La on Al's site in α-Al2O3 (R-3c) (net spin 2 μB at charge +2 and 1 μB at charge +1) was studied in HSE06, where its (+2/+1) thermodynamic transition level above the valence band edge equals 0.38 eV and its (+2/+1) thermodynamic transition level below the conduction band edge equals 7.74 eV. Within HISS, indium-site magnesium next to an oxygen vacancy (Mg_In–V_O) in bixbyite In2O3 (In site with 6 O ligands, mean bond length 2.19 Å, net spin moment 1 μB when the charge is +2 and 0 μB when it is +1, metastable geometry at charge +1) (remark: the host itself traps this carrier about as well; this method missed its lab check) is found to have a (+2/+1) thermodynamic transition level above the valence band edge of 0.66 eV and a (+2/+1) thermodynamic transition level below the conduction band edge of 2.89 eV. Within r²SCAN with HSE06 band edges, niobium-site platinum (Pt_Nb) in ferroelectric NbLiO3 (R3c, rhombohedral) (remark: spin-orbit coupling matters here, and is left out; less sure for a partly filled d or f shell; a charge may not be stable; the host's gap is unsure) is found to have a (-1/-2) thermodynamic transition level above the valence band edge of 3.99 eV, a (-1/-2) thermodynamic transition level below the conduction band edge of 1.04 eV, a (-2/-3) thermodynamic transition level above the valence band edge of 4.12 eV and a (-2/-3) thermodynamic transition level below the conduction band edge of 0.91 eV. Within HSE06, gallium-site rhodium (Rh_Ga) in luzonite Ga0.75Al0.25As (ordered phase of the alloy) (remark: less sure for a partly filled d or f shell) is found to have a (+1/0) thermodynamic transition level above the valence band edge of 0.40 eV, a (+1/0) thermodynamic transition level below the conduction band edge of 1.27 eV, a (0/-1) thermodynamic transition level above the valence band edge of 0.77 eV and a (0/-1) thermodynamic transition level below the conduction band edge of 0.90 eV. Silicon-site phosphorus (P_Si) in sinoite (Si2N2O) (total magnetization (μB): 0 for q = +1, 1 for q = 0) was studied in DD-r²SCAN (remark: one charge is never the lowest (negative U)), where its (+1/0) thermodynamic transition level above the valence band edge equals 6.30 eV and its (+1/0) thermodynamic transition level below the conduction band edge equals 1.74 eV. Tc on In's site in zinc-blende InP (F-43m) (net spin 1 μB at charge +1 and 0 μB at charge 0) was studied in r2SCAN (remark: this method missed its lab check), where its (+1/0) thermodynamic transition level above the valence band edge equals 0.26 eV and its (+1/0) thermodynamic transition level below the conduction band edge equals 0.77 eV. Within r²SCAN with HSE06 band edges, zirconium-site silicon (Si_Zr) in ZrO2 (P4_2/nmc, tetragonal) (remark: a charge may not be stable; the carriers may be the host's own; the host's gap may be too narrow; the carriers probably lie mostly on the host's atoms) is found to have a (0/-2) thermodynamic transition level above the valence band edge of 5.54 eV and a (0/-2) thermodynamic transition level below the conduction band edge of 0.17 eV. Within DD-r²SCAN, oxygen-site nitrogen next to hafnium-site scandium (N_O–Sc_Hf) in ordered Hf0.5Zr0.5O2 (Pc, monoclinic) (atomically ordered alloy, global-minimum geometry for each charge state q) (remark: its two charges lie on unlike sites or axes; not checked against measurements) is found to have a (+2/+1) thermodynamic transition level above the valence band edge of 2.15 eV, a pressure coefficient of ε(+2/+1) − EV of 6 meV/GPa and a pressure coefficient of the depth of the (+2/+1) charge transition level below the conduction band edge of 8 meV/GPa. Within HSE06, a substitutional tin dopant next to nitrogen in an interstitial position (Sn_Si–N_i) in Si (total magnetization (μB): 0 for q = +1, 1 for q = 0) is found to have a (+1/0) thermodynamic transition level above the valence band edge of 0.62 eV and a (+1/0) thermodynamic transition level below the conduction band edge of 0.52 eV. Within HSE06, a carbon-on-silicon antisite defect next to a native carbon interstitial (C_Si–C_i) in 4H-SiC (most stable geometry for each charge state) (remark: not checked against measurements) is found to have a (+2/+1) thermodynamic transition level above the valence band edge of 1.11 eV, a pressure coefficient of ε(+2/+1) − EV of 1 meV/GPa and a pressure coefficient of the depth of the (+2/+1) charge transition level below the conduction band edge of 1 meV/GPa. Within DD-RSH-CAM, phosphorus-site oxygen (O_P) in ordered In0.25Al0.75P (P-43m, cubic) (ordered phase of the alloy) (remark: this method missed its lab check) is found to have a (+1/-1) thermodynamic transition level above the valence band edge of 1.53 eV and a (+1/-1) thermodynamic transition level below the conduction band edge of 1.02 eV. Barium-site molybdenum (Mo_Ba) in rhombohedral TiBaO3 was studied in DD-RSH-CAM (remark: a charge may not be stable; less sure for a partly filled d or f shell), where its (+2/+1) thermodynamic transition level above the valence band edge equals 3.02 eV and its (+2/+1) thermodynamic transition level below the conduction band edge equals 2.17 eV. Within HSE06, nickel in an interstitial position (Ni_i) in ζ-Nb2O5 (remark: a lower state may be missing; less sure for a partly filled d or f shell; a charge may not be stable; the host's gap is unsure; this method missed its lab check) is found to have a (+4/+3) thermodynamic transition level above the valence band edge of 0.82 eV, a (+4/+3) thermodynamic transition level below the conduction band edge of 3.27 eV, a (+3/+2) thermodynamic transition level above the valence band edge of 1.05 eV, a (+3/+2) thermodynamic transition level below the conduction band edge of 3.04 eV, a (+2/+1) thermodynamic transition level above the valence band edge of 3.87 eV and a (+2/+1) thermodynamic transition level below the conduction band edge of 0.21 eV. Within HSE06 on r²SCAN geometries, Ir interstitial in a-GeS2 (ground-state site in each structural model, averaged over models) (remark: not checked against measurements; a learned potential made the glass; the guest binds to a flaw of the glass in some cells; a charge between them is left out, as it didn't stay on the guest; inside a band) is found to have a (+3/+1) thermodynamic transition level above the valence band edge of -0.21 eV. Argon in an interstitial position (Ar_i) in bromellite (BeO) was studied in r²SCAN with HSE06 band edges (remark: the carriers may be the host's own; a lower state may be missing; a charge may not be stable; an unsure finite-size correction; the host's gap may be too narrow), where its (-2/-4) thermodynamic transition level above the valence band edge equals 9.39 eV and its (-2/-4) thermodynamic transition level below the conduction band edge equals 0.17 eV. Within DD-r²SCAN, silicon-site magnesium next to lithium in an interstitial position (Mg_Si–Li_i) in α-quartz SiO2 (total magnetization (μB): 1 for q = 0, 0 for q = -1) is found to have a (0/-1) thermodynamic transition level above the valence band edge of 3.86 eV and a (0/-1) thermodynamic transition level below the conduction band edge of 6.72 eV. an adatom of Al on free-standing monolayer SnS (puckered) was studied in r²SCAN+rVV10 with spin–orbit coupling (remark: such values missed their lab check), where its (+2/+1) thermodynamic transition level above the valence band edge equals 0.01 eV, its (+2/+1) thermodynamic transition level below the conduction band edge equals 1.78 eV, its Fermi-level position of the +2/+1 charge-state transition, with the vacuum level as zero equals -4.96 eV, its (+1/-1) thermodynamic transition level above the valence band edge equals 1.36 eV, its (+1/-1) thermodynamic transition level below the conduction band edge equals 0.43 eV and its Fermi-level position of the +1/-1 charge-state transition, with the vacuum level as zero equals -3.60 eV. Aluminum-site antimony (Sb_Al) in Al2MgO4 spinel was studied in G₀W₀@r²SCAN + r²SCAN relaxation energies (remark: the host's gap may be too narrow; not converged with the cell's size; not checked against measurements), where its (0/-2) thermodynamic transition level above the valence band edge equals 7.01 eV. an extra Sb atom in phosphosilicate glass with one P to eight Si (ground-state site in each structural model, averaged over models) was studied in PBEsol on r²SCAN geometries (remark: not checked against measurements; the glass is a bond-switching model), where its (+3/+2) thermodynamic transition level above the valence band edge equals 0.70 eV and its (+2/+1) thermodynamic transition level above the valence band edge equals 1.51 eV. Within DD-RSH-CAM, Ag on Si's site in Si2CN4 (Aea2) (remark: less sure for a partly filled d or f shell; the carriers may be the host's own; a charge may not be stable) is found to have a (+3/+2) thermodynamic transition level above the valence band edge of 0.77 eV and a (+3/+2) thermodynamic transition level below the conduction band edge of 6.69 eV. Selenium-site germanium (Ge_Se) in ordered Mg0.5Zn0.5Se (P-4m2, tetragonal) (ordered phase of the alloy) was studied in DD-RSH-CAM, where its (+2/+1) thermodynamic transition level above the valence band edge equals 1.21 eV, its (+2/+1) thermodynamic transition level below the conduction band edge equals 2.54 eV, its (+1/0) thermodynamic transition level above the valence band edge equals 1.50 eV, its (+1/0) thermodynamic transition level below the conduction band edge equals 2.25 eV, its (0/-1) thermodynamic transition level above the valence band edge equals 2.39 eV and its (0/-1) thermodynamic transition level below the conduction band edge equals 1.36 eV. Gallium-site cadmium next to gallium-site zinc (Cd_Ga–Zn_Ga) in GaN (total magnetization (μB): 2 for q = 0, 1 for q = -1) was studied in r2SCAN (remark: depends on the cell's size; this method missed its lab check), where its (0/-1) thermodynamic transition level above the valence band edge equals 0.21 eV and its (0/-1) thermodynamic transition level below the conduction band edge equals 2.16 eV. Within DD-RSH-CAM, titanium-site iridium (Ir_Ti) in TiZrPb2O6 (R3m, rhombohedral) (remark: spin-orbit coupling matters here, and is left out; less sure for a partly filled d or f shell) is found to have a (-1/-5) thermodynamic transition level above the valence band edge of 3.37 eV and a (-1/-5) thermodynamic transition level below the conduction band edge of 1.04 eV. Aluminum-site titanium next to hydrogen in an interstitial position (Ti_Al–H_i) in AlN (total magnetic moment 0 μB for q = +2 and 1 μB for q = +1, metastable configuration at q = +2) was studied in DD-r²SCAN (remark: one charge is never the lowest (negative U); the pair isn't bound at some charges), where its (+2/+1) thermodynamic transition level above the valence band edge equals 2.87 eV and its (+2/+1) thermodynamic transition level below the conduction band edge equals 3.77 eV.